According to r2SCAN on r2SCAN+rVV10 geometries, a free-standing ZrO2 slab (parent phase: non-polar orthorhombic Pbcn, orientation: (101), cation layers: 8) (indexed on a 5.0 × 5.6 × 5.2 Å cell, with 2 H2O taken up on each face per 41 Å² cell) (remark: not checked against measurements) has a total energy of the corresponding bulk phase relative to the bulk m-phase (P21/c) of 125.9 meV per cation.
At the HSE06 on r2SCAN geometries level, 1.56 at.% As-substituted Si (Fd-3m, impurity density 7.7×10²⁰ cm⁻³) (periodic array of neutral dopants, at the undoped r2SCAN lattice, no spin-orbit coupling) (remark: not checked against measurements) shows an EF − E_CBM of 0.230 eV.
According to rev-vdW-DF2, H2(ads) + Cl(ads) → HCl(ads) + H(ads) on Al/Rh-terminated RhAl(110) (remark: not checked against measurements) has an energy change of the surface reaction, each species adsorbed on its own of 1.04 eV.
According to harmonic transition-state theory on RPBE//rev-vdW-DF2, the reaction between adsorbed cyclo[C(C(CH2)(CH3))CHCHC(CH3)CHCH] and adsorbed O that yields adsorbed cyclo[C(C(CH)(CH3))CHCHC(CH3)CHCH] and OH on Ru(0001) has a log10 of the site-normalized forward rate constant in s⁻¹ at unit coverages, 200 °C of -2.0, a log10 of the site-normalized forward rate constant in s⁻¹ at unit coverages, 300 °C of 0.6, a log10 of the site-normalized forward rate constant in s⁻¹ at unit coverages, 400 °C of 2.5 and a log10 of the reverse rate constant in s⁻¹ at 300 °C, per site at unit coverages of 4.1.
According to r2SCAN+rVV10, the reaction Si-O + HF → Si-F + H-O of one molecule with one Si-O bond in porous organosilicate glass (SiCOH) with two methyl groups to three Si (modelled as Si27C18O45H54) (at one 1.62 Å bond picked as typical, with the attacked Si bonded to 3 O and 1 C, and the leaving O to 2 Si at an angle of 139° to the bond, in the product) (remark: the glass is a bond-switching model) has a distance between the attacked Si and the leaving O of 3.41 Å, a Si(attacked)–F(molecule) distance of 1.60 Å, a r(F_mol···H_transferred) of 3.04 Å and a leaving O–transferred H separation of 0.97 Å.
At the r2SCAN with HSE06 band edges level, As(Y) in cubic yttrium oxide in Ia-3 (on the 8a site with 6 O neighbours at a mean 2.28 Å, in the growth that favours it most, with chemical potentials relative to the elements of 0 eV for As and -6.08 eV for Y) (remark: not checked against measurements) shows a formation energy at the VBM for charge state +2 of -3.34 eV, a formation energy at the VBM for charge state +1 of -0.33 eV, a formation energy at the VBM for charge state 0 of 1.62 eV, a formation energy at the VBM for charge state -1 of 6.43 eV, a formation energy at the VBM for charge state -2 of 10.38 eV and an E_form (EF at midgap) of 1.62 eV.
At the B2GP-PLYP-D3(BJ)//ωB97X-D3(BJ) level, the gas-phase dissociation SeH(OtBu) → SeH + OtBu (remark: not checked against measurements) shows a bond dissociation energy at 0 K of 2.22 eV.
According to optB88-vdW//rev-vdW-DF2, the gas-to-solid reaction forming one Mo(s) from MoCl5(g) and 5/2 CH3CH(CH3)OH(g), with 5/2 CH3C(CH3)O(g) and 5 HCl(g) as by-products (remark: this method missed its lab check, putting depositions too far uphill) has an electronic energy of reaction of 2.75 eV, a thermodynamic driving force as ΔG of reaction at 200 °C, each gas at 1 bar of -0.61 eV, a thermodynamic driving force as ΔG of reaction at 300 °C, each gas at 1 bar of -1.19 eV and a thermodynamic driving force as ΔG of reaction at 400 °C, each gas at 1 bar of -1.76 eV.
According to harmonic transition-state theory on RPBE//rev-vdW-DF2, the bond scission of adsorbed CH3N(CH3)CH2C(CH3)(O)O that gives CH3N(CH3)CHC(CH3)(O)O* and H* on copper (111) has a log10 of the rate constant of the forward reaction in s⁻¹ at 200 °C of 8.3, a log10 of the rate constant of the forward reaction in s⁻¹ at 300 °C of 9.4, a log10 of the rate constant of the forward reaction in s⁻¹ at 400 °C of 10.1 and a log10 of the reverse rate constant in s⁻¹ at 300 °C, per site at unit coverages of 11.9.
At the DFT-r2SCAN level, an O atom (bonded to 1 In, 1 Ga and 1 Zn; 2.77 Å from the defect) at an O vacancy holding one H (charge -1; as H on metal; the missing O was bonded to 3 In and 1 Zn; nearest metals Zn at 1.6 Å, In at 1.9 Å, In at 2.4 Å, In at 2.4 Å and Ga at 3.5 Å) in amorphous form of InGaZnO4 (remark: such values missed their lab check; a learned potential made the glass; metals trap two of the electrons, and in HSE06 such forms are almost never as stable as charge +1) shows an oxygen-17 quadrupolar coupling C_Q of 5.26 MHz and a η (EFG) of 0.45.
According to PBE0-D3(BJ)//ωB97X-D3(BJ), gas-phase negative ion formation via e⁻ + ZrCl3 → ZrCl2 + Cl⁻ (remark: not checked against measurements) has a reaction threshold energy from thermochemistry at 0 K of 1.69 eV.
At the transition-state theory on r2SCAN+rVV10 level, tricarbonyl(trimethylenemethane)ruthenium adsorbed on a full inhibitor layer of trichloro(propyl)silane (bound by Si(nPr)Cl3 + H* → SiC3H7Cl2* + HCl; 2.6 per nm²) on a-Si3N4 surface bearing 4.3 NH2 groups and 4.3 NH groups per nm² (1.16 nm² cell) (remark: not checked against measurements; one patch of a glass that a learned potential made; the slab has a lower form; with estimated vibrations) shows an Arrhenius activation energy of molecular desorption at 250 °C of 0.51 eV, a log10 of the pre-exponential factor for molecular desorption in s⁻¹ at 250 °C of 17.6, a log10 of the molecular desorption rate constant in s⁻¹ at 150 °C of 11.5 and a log10 of the molecular desorption rate constant in s⁻¹ at 250 °C of 12.7.
According to PBEsol on r2SCAN+rVV10 geometries, a shorted FeCAP made of (001)-oriented Pca21 Hf0.5Zr0.5O2 and W(110) electrodes (8 cation planes thick, ordered alloy, bcc W strained to fit the film, abrupt single-domain model, polarization counted from cubic fluorite, with 1/2 O removed and 1/2 F added for each outermost cation at its top interface, polarized away from the top interface) (remark: not checked against measurements; includes any change in the interface's reconstruction) has an energy change from the stoichiometric interface (relative to O2 and F2 at 0 K, uncorrected) of 0.63 eV per O replaced.
According to PBEsol ΔSCF on r2SCAN geometries, the (O(S) + F(S)) complex in molybdenite (molybdenum disulfide) in P63/mmc (2H polytype, at the measured lattice, charge +1, atom: O with 3 Mo at 2.04 Å and 1 F at 2.38 Å, part of the defect) (remark: such values missed their lab check) has an O 1s BE shift referenced to the oxygen-on-sulfur defect with charge 0 of 0.69 eV.
According to transition-state theory on optB88-vdW//r2SCAN+rVV10, (diethylamino)trimethylsilane adsorbed on OH-terminated amorphous HfO2 (6.7 OH nm⁻²) (1.19 nm² cell, gas at 10 Pa) (remark: not checked against measurements; one patch of a glass that a learned potential made) has a log10 θ_mol,eq (fractional, non-reactive) at 250 °C of -4.4.
According to scalar-relativistic r2SCAN, an isolated pair of neutral Ti and Zr atoms (lowest electronic state found, head-on collision, by centre-of-mass energy) (remark: not checked against measurements) has a r_min(E = 1000 eV) of 0.573 Å and a r_min(E = 3000 eV) of 0.3938 Å.
According to LC-ωPBE-D3(BJ)/SMD//B3LYP-D4, the aqueous cleavage of the Si-O bond of Si(CH3)3-OSiH3 (a cluster model of a low-k organosilicate) by NH3 (3 further explicit waters, etchant at 1 mol/L, associative path) (remark: this method missed its lab check) has a maximum Gibbs energy rise from the reactants or any minimum to a later transition state at 25 °C of 111.4 kJ/mol and a log₁₀(k_TST/s⁻¹) per bond (25 °C, [etchant] = 1 M) of -6.7.
According to B3LYP-D4/C-PCM with no outer waters, aqueous [Fe(C2H4O7P2)(H2O)4]²⁻ (octahedral, quintet, ligand bound by 2 phosphoryl O, protonated at alcohol O; ligand, in any protonation state: 1-hydroxyethane-1,1-diphosphonate) has a shortest bond length from Fe to the ligand's phosphoryl O of 2.012 Å, a longest bond length from Fe to the ligand's phosphoryl O of 2.122 Å, a shortest Fe–OH2 bond length of 2.202 Å and a maximum Fe–O distance to coordinated water of 2.257 Å.
At the PBEsol ΔSCF on r2SCAN+rVV10 geometries level, a C atom (bonded to H, 2 C and Pt; one of 3 alike) of intact adsorbed Pt(MeCp)Me3 on clean CoSi2(111) surface with Si–Co–Si trilayer termination (coverage 0.91 per nm²) (remark: not checked against measurements) shows a core-level C 1s binding-energy shift (relative to C bonded to H, 2 C and Pt in gaseous Pt(MeCp)Me3, 1.43, 1.43 and 2.33 Å from its heavy neighbours, after adding the adsorbate-free surface's work function) of -0.21 eV.
According to a mean-field microkinetic model on optB88-vdW//rev-vdW-DF2 (worse than guessing on published processes), thermal ALD of RuAl on Al-terminated RuAl(100) from Ru(acac)3, then Al(N(CH3)2)3, then H2 (doses: 10 Pa for 2 s then 100 Pa for 10 s then 100 Pa for 10 s, with 5 s purges, acac: acetylacetonate) (remark: this model missed its lab check; the model has no sink for the precursor's carbon, so any that stays limits growth; saturation is unsure, as dense layers rebuild the surface; no growth of RuAl, with solid Al2O3 favoured; that may be false, as this functional puts deposition too far uphill; the co-reactant alone keeps depositing its own metal) has a net number of Al atoms deposited per unit area per cycle at 300 °C of 0.00 atoms/nm², a net number of Ru atoms deposited per unit area per cycle at 300 °C of 0.00 atoms/nm², a net number of Al atoms deposited per unit area per cycle at 400 °C of 0.30 atoms/nm² and a net number of Ru atoms deposited per unit area per cycle at 400 °C of 0.084 atoms/nm².
According to r2SCAN+rVV10, aniline adsorbed on α-cristobalite SiO2(101) with 2.4 OSiMe3 and 2.4 OH per nm² (coverage 0.61 per nm², intact) (remark: not checked against measurements; distant slab atoms move, so it may depend on the cell's size; one of several forms of this termination) has an adsorption energy E_ads (negative = exothermic) of -0.84 eV.
At the HISS level, an N dangling bond (backed by two Si and one Ga) with added H near the interface of Si3N4 on the polar faces of GaN (1.4 Å into the amorphous Si3N4 from interface 1, the Ga face, (0001), of GaN against Si3N4) (remark: one site in one model; shallow levels aren't counted; a lower structure may be missing) shows a lowest-energy charge state over the entire GaN bandgap of 0.00 e.
At the transition-state theory on r2SCAN+rVV10 level, an isolated Mo adatom on Ir(111) under 1.5% biaxial tensile strain (remark: not checked against measurements) shows a per-path rate constant for hopping in the lowest-barrier direction at 25 °C of 230 s⁻¹, a per-path rate constant for hopping in the lowest-barrier direction at 100 °C of 25000 s⁻¹, a per-path rate constant for hopping in the lowest-barrier direction at 250 °C of 5.5e+06 s⁻¹ and a per-path rate constant for hopping in the lowest-barrier direction at 400 °C of 1.1e+08 s⁻¹.
At the r2SCAN-D4/SMD//B3LYP-D4 with 12 explicit outer waters level, the aqueous equilibrium [Ti(OH)4(H2O)2] + C3H7NO2 ⇌ [Ti(C3H6NO2)(OH)3(H2O)] + 2 H2O (ligand, in any protonation state: β-alaninate) (remark: not checked against measurements, and ωB97M-V/SMD's mean absolute error on binding constants is 1.8 log units) shows a logarithm of the equilibrium constant (log_10 K) at 25 °C of 2.9.